Calculated properties

When a single Hf adatom at a close-packed step of Mo(110) is calculated with transition-state theory on PBEsol with r2SCAN+rVV10's prefactor (remark: the same calculation in r2SCAN+rVV10 missed its lab check on barriers; the prefactor is assumed, and may be tenfold off), the rate per path of descending the step by exchange (25 °C) is 0.00038 s⁻¹, the rate per path of descending the step by exchange (100 °C) is 0.49 s⁻¹, the rate per path of descending the step by exchange (250 °C) is 1800 s⁻¹ and the rate per path of descending the step by exchange (400 °C) is 170000 s⁻¹.
When the product complex for the gas-phase protonolysis reaction HfH$_2$Cl$_2$ + H$_2$ → HfH$_3$Cl + HCl (singlet) is calculated with ωB97X-D3(BJ), the entropy at 298 K and 1 bar relative to the separated reactants is -98.0 J/(mol K) and the total Hirshfeld charge on the first reactant's atoms is 0.03 e.
When the CH$_3$CCH$_2$* → CH$_2$CCH$_2$* + H* step on the (001) face of Al/Cu-terminated η2-CuAl, indexed with b < c < a is calculated with r2SCAN+rVV10//rev-vdW-DF2 (remark: the same calculation in rev-vdW-DF2 missed its lab check), the activation barrier from the adsorbed reactant is 0.78 eV.
When the RhAl(110)/wz-AlN(0001)/RhAl(110) stack in short circuit (8 cation planes thick, CsCl-type RhAl strained to fit the film, abrupt single-domain model, polarized from bottom to top, with one N moved from the film's outermost layer into the electrode at the top interface, one per 83 Å², neutral cell) is calculated with PBEsol with a finer k-mesh on r2SCAN+rVV10 geometries (remark: not checked against measurements; the electrode is strained by up to 6.4%), the energy to move that N into the electrode is 4.17 eV.
When oxygen interstitial close to the amorphous Al$_2$O$_3$/amorphous InGaZnO$_4$ interface (4.1 Å into the amorphous InGaZnO4 from interface 2, bonded to 1 Ga + 1 O + 1 Zn at charge 0, bonded to 1 Al + 2 In + 1 Zn at charge -2) is calculated with HSE06 hybrid DFT (remark: one site in one model; shallow levels aren't counted; includes a wider rearrangement of the stack; its depth differs with its charge), the stable charge with the Fermi level at the VBM of amorphous InGaZnO4 is 0.00 e and the stable charge with the Fermi level at the CBM of amorphous InGaZnO4 is -2 e.
We ran PBEsol at r2SCAN's lattice on Zr on Hf's site next to interstitial H in HfO2 [Pca21] (charge -1, C1 symmetry, local vibrational mode: the 3rd highest of 3) and found that its harmonic wavenumber is 1046 cm-1.
When the recoil ejection of SiF from the surface of F-Si(100)(2×1) with one Si-F bond on each dimer atom (kick 50° from the outward normal at a random open azimuth to the group SiF as a whole, which has 3 Si-Si bonds to the surface and whose Si lies 1.51 Å below the highest atom, 1.18 nm² cell at 0 K, one trajectory after a recoil of 7.925 eV, the departing fragment being the kicked atoms with any ligands that hung on them, less any that have broken away) is calculated with r2SCAN molecular dynamics (remark: may be off, as the trajectory didn't conserve energy well), the kinetic energy of the departing fragment along the normal (at 226.94 fs) is 0.23 eV and the kinetic energy of the departing fragment along the normal (at 282.51 fs) is 0.26 eV.
We ran ωB97X-D3(BJ) on a reaction intermediate of NiCl$_2$ + Al(C$_2$H$_5$)$_3$ → Ni(C$_2$H$_5$)Cl + Al(C$_2$H$_5$)$_2$Cl (ligand exchange, gas phase) (triplet, with both the old and the new bonds) and found that its net spin population on the first reactant's atoms is 1.74.
When Mo substituting on the Cu site at the (211) twin interface in the θ phase CuAl$_2$ (one solute atom per 0.74 nm²) is calculated with RPBE (remark: not checked against measurements; may depend strongly on the coverage), the Rice-Wang change in the work of separation per solute atom (negative if embrittling) (solute at its most stable site on either fracture surface) is 0.07 eV.
When an ordered monolayer of the amine C18H39N (R-NH2 → RNH2*, R = octadecyl) on bare ZrN(100) (4.77 molecules per nm², 1 per cell) is calculated with rev-vdW-DF2 (remark: this kind of calculation missed its lab check; such tilts were far too large), the tilt of the tails from the surface normal is 28 degrees.
We ran DD-PBE0 on HSE06 geometries on a beryllium atom occupying an aluminum lattice site paired with a silicon atom occupying an aluminum lattice site ($\mathrm{Be_{Al}}$–$\mathrm{Si_{Al}}$) in 2H-aluminum nitride (charge +1, spin 1/2, about Cs symmetry) and found that its net spin on all the Al atoms is 0.01 electrons, its net spin on all the Be atoms is 0.01 electrons, its net spin on all the N atoms is 0.98 electrons and its net spin on all the Si atoms is 0.00 electrons.
We ran r2SCAN+rVV10 on rescaled r2SCAN geometries on Cl at a vacancy trap on the N sublattice of N$_3$Nb$_4$ [I4/mmm] (the lowest of the inequivalent N sites, Cl next to 6 Nb and 8 N, including the vacancy's formation, Cl taken from HCl with release of H2, removed N referred to the pure element) (remark: not checked against measurements) and found that its solution energy (without zero-point energy) is 5.09 eV and its solution energy (with zero-point energy from r2SCAN) is 5.10 eV.
When B on Si's site with added H near the interface of pseudomorphic Si0.75Ge0.25 on Si(001) (3.4 Å into the Si from interface 1) is calculated with TASK (remark: one site in one model; shallow levels aren't counted), the stable charge across the gap of Si0.75Ge0.25 is 0.00 e.
We ran HSE06 on r2SCAN geometries on an O atom (bonded to 2 In and 2 Zn; 3.83 Å from the defect) at an O vacancy holding one H (charge -1; as H on metal; the missing O was bonded to 2 In and 2 Zn; nearest metals Zn at 1.5 Å, In at 1.7 Å, Zn at 2.1 Å, In at 2.5 Å and In at 3.5 Å) in amorphous oxide with a metal composition of In:Ga:Zn = 2:1:3 (remark: such values missed their lab check; a learned potential made the glass; it may ionize in a larger cell; metals trap two of the electrons, and in HSE06 such forms are almost never as stable as charge +1) and found that its quadrupole coupling C_Q of ¹⁷O is -2.28 MHz.
We ran r2SCAN meta-GGA on an O atom (bonded to 2 In and 2 Zn; 3.87 Å from the defect) at interstitial H (charge -1; as a hydroxyl; nearest metals Zn at 2.5 Å, Zn at 2.6 Å, Ga at 2.6 Å, Zn at 2.7 Å and Zn at 3.0 Å) in amorphous oxide with a metal composition of In:Ga:Zn = 5:1:6 (remark: not checked against measurements; a learned potential made the glass; it may ionize in a larger cell; metals trap two of the electrons, and in HSE06 such forms are almost never as stable as charge +1; includes a lasting rearrangement of the glass; without the cell's charged background, about 0.2 eV higher per unit of positive charge; with the core hole its sign may differ) and found that its initial-state O 1s binding-energy shift (relative to its element's mean in the defect-free film) is -0.06 eV and its initial-state O 1s binding-energy shift (relative to the same atom without the defect) is -0.05 eV.
When gaseous CH2=CHCN (name: acrylonitrile) is calculated with G0W0@ωB97X-D3(BJ)//ωB97X-D3(BJ), the binding energy of occupied level 1 (counted from the highest, with levels of like energy grouped) is 11.1 eV, the binding energy of occupied level 2 (counted from the highest, with levels of like energy grouped) is 12.7 eV, the binding energy of occupied level 3 (counted from the highest, with levels of like energy grouped) is 13.4 eV, the binding energy of occupied level 4 (counted from the highest, with levels of like energy grouped) is 13.8 eV, the binding energy of occupied level 5 (counted from the highest, with levels of like energy grouped) is 14.9 eV and the binding energy of occupied level 6 (counted from the highest, with levels of like energy grouped) is 16.7 eV.